{"compound": "B2Na3O6Pr", "space_group": "P21/c", "method": "r²SCAN shifted to the HSE06 gap", "refractive index extrapolated to infinite wavelength": 1.64, "ε_∞": 2.70, "index of refraction at 589 nm": 1.66, "birefringence Δn at long wavelengths": 0.022, "birefringence (λ = 589 nm)": 0.023, "Abbe number": 54}
{"compound": "AgBaInTe3", "space_group": "P21/m", "method": "r²SCAN+rVV10", "E(VB) − E(VB−1) [eV]": 0.22}
{"compound": "F2MnO8P2V", "space_group": "P-1", "method": "DFT-HSE06", "calculated E_g^dir [eV]": 2.53}
{"compound": "BaCu3O12Ti4", "space_group": "Im-3", "method": "r²SCAN+U", "average spin moment per Cu atom including induced moments [Bohr magnetons]": 1}
{"compound": "CoH3Sc", "space_group": "Cmcm", "method": "DFT-r2SCAN", "E_above_hull [meV per atom]": 0.0, "E_coh per atom [eV/atom]": 3.66, "calculated density [g cm⁻³]": 4.56}
{"compound": "O2Rb2S2U", "space_group": "C2/m", "method": "r²SCAN+rVV10", "2p orbital population per O atom (occupied states)": 4.4, "mean energy of the filled oxygen 2p states measured from the valence band edge [eV]": -3.40, "3p orbital population per S atom (occupied states)": 4.7, "mean energy of the filled sulfur 3p states measured from the valence band edge [eV]": -0.86}
{"compound": "AlNa2O6Os", "space_group": "Fm-3m", "method": "DFT-r2SCAN", "atomic volume [Å³ per atom]": 10.4}
{"compound": "Hf6NiAs2", "space_group": "P-62m", "method": "DFT-r2SCAN", "Hf 5d projected DOS at the Fermi level (states/eV per Hf atom)": 0.70, "Ni 3d projected DOS at the Fermi level (states/eV per Ni atom)": 0.40, "As 4s projected DOS at the Fermi level (states/eV per As atom)": 0.008, "As 4p projected DOS at the Fermi level (states/eV per As atom)": 0.065}
{"compound": "C14 Be2Re", "method": "DFT-r2SCAN", "unscreened Drude plasma energy [eV]": 5.76, "smallest eigenvalue of the unscreened plasma frequency tensor [eV]": 5.32, "lowest volume plasmon energy E_p [eV]": 9.05, "plasmonic quality factor −ε_1/ε_2 at 633 nm": 0.17, "solar absorptivity of the opaque material [%]": 37, "luminous transmittance of a 10 nm thick film [%]": 19}
{"compound": "Ba8P5", "space_group": "C2/m", "method": "r²SCAN+rVV10", "electronic density of states at the Fermi level N(E_F) [per eV per atom]": 0.21}
{"compound": "CaHf2Pt2", "space_group": "I4/mmm", "method": "DFT-r2SCAN", "Im ε_inter at ħω = 3 eV": 6.7, "Im ε_inter at ħω = 5 eV": 9.0}
{"compound": "Sc2Au2Al", "space_group": "P4/mbm", "method": "DFT-r2SCAN", "CIELAB lightness": 79, "a*": 2, "CIELAB b*": 0.00, "chroma in the CIE L*a*b* colour space": 2}
{"compound": "C9H7NaO7", "space_group": "P-1", "method": "r²SCAN+rVV10", "average net Bader charge per Na atom [e]": 0.90, "average net Bader charge per H atom [e]": 0.41, "average net Bader charge per C atom [e]": 0.56, "average net Bader charge per O atom [e]": -1.26}
{"compound": "Ga9La3Pt2", "space_group": "Immm", "method": "DFT-r2SCAN", "CIELAB lightness": 81, "a*": -1, "CIELAB b*": 4, "chroma in the CIE L*a*b* colour space": 4}
{"compound": "Fe3Ga2Si3", "space_group": "P-1", "method": "DFT-r2SCAN", "bulk modulus B [GPa]": 155}
{"compound": "Cd2HgSeTe2", "space_group": "Cmc21", "method": "r²SCAN+rVV10", "E(VB) − E(VB−1) [eV]": 0.00}
{"compound": "Li2BaThBr8", "space_group": "P2/m", "method": "DFT-HSE06", "calculated E_g^dir [eV]": 4.66, "bandgap calculated with spin–orbit coupling (SOC) [eV]": 4.58, "calculated minimum direct band gap with spin-orbit coupling [eV]": 4.58}
{"compound": "Cu3GaHf2", "space_group": "Fmmm", "method": "DFT-r2SCAN", "Im ε_inter at ħω = 0.5 eV": 55, "Im ε_inter at ħω = 0.75 eV": 29, "Im ε_inter at ħω = 1 eV": 24, "Im ε_inter at ħω = 1.25 eV": 20, "Im ε_inter at ħω = 1.5 eV": 18, "Im ε_inter at ħω = 2 eV": 16}
{"compound": "ClCrLi3O4", "space_group": "P4/nmm", "method": "DFT-r2SCAN", "E_form [eV/atom]": -2.11}
{"compound": "Ce2Rb3S6Tb", "space_group": "C2/m", "method": "r²SCAN+rVV10 shifted to the HSE06 gap", "remark": "4f levels left out", "direct optical absorption onset E_onset at 1 μm⁻¹ [eV]": 3.01, "calculated onset–gap separation (E_onset − E_gap) [eV]": 0.08, "direct optical absorption onset E_onset at 10 μm⁻¹ [eV]": 5.40, "absorption coefficient at 589 nm from direct transitions [per μm]": 0.00, "limiting efficiency of a 0.5-micrometre-thick solar cell based on the direct absorption spectrum [%]": 3.8}
{"compound": "InSe8Zr4", "space_group": "R-3m", "method": "r²SCAN+rVV10", "average net Bader charge per In atom [e]": 0.85, "average net Bader charge per Zr atom [e]": 1.95, "average net Bader charge per Se atom [e]": -1.08}
{"compound": "As4F13Rb", "space_group": "I-4", "method": "DFT-r2SCAN", "E(VB) − E(VB−1) [eV]": 0.10}
{"compound": "HgI6Np2", "space_group": "P-31m", "method": "r²SCAN+rVV10", "average volume of mercury atoms by Bader partitioning [Å^3]": 42.4, "average volume of neptunium atoms by Bader partitioning [Å^3]": 23.7, "average volume of iodine atoms by Bader partitioning [Å^3]": 53.5}
{"compound": "Ba2Ga7Si", "space_group": "P-4m2", "method": "DFT-r2SCAN", "spectral width of the hyperbolic regime [eV]": 0.00, "mean interband ε″ (800–2500 nm)": 29}